{"compound": "Ni₂FeCa₄C₅", "space_group": "C2/m, No. 12", "system": "biaxial ε_∥ = +1.5%, (001) plane", "method": "HSE06", "remark": "not the ground state", "average DOS within approximately ±0.4 eV of the Fermi level [states/eV per atom]": 0.148, "spin polarisation in the vicinity of the Fermi level [%]": -8.15, "maximum spin magnetic moment on a single atom [μ_B]": 2.790}